{"formula": "orthorhombic Ru4Nb3Ti", "sg": "Cmmm, no. 65", "xc": "PET-OMat-S (machine-learned potential)", "ΔE_f [eV atom⁻¹]": -0.33}
{"formula": "ZnHgTe2", "sg": "P-4m2", "xc": "GGA-PBEsol", "ΔE_f [eV atom⁻¹]": -0.25}
{"formula": "cubic Zr2AlKO6", "sg": "Fm-3m, no. 225", "xc": "r2SCAN meta-GGA", "ΔE_f [eV atom⁻¹]": -2.45}
{"formula": "rhombohedral ordered Ga0.4Al0.6P0.8As0.2", "sg": "R3m, no. 160", "xc": "LAK", "remark": "doubtful: it includes the strain energy of another functional's geometry", "ΔE_f [eV atom⁻¹]": -0.65}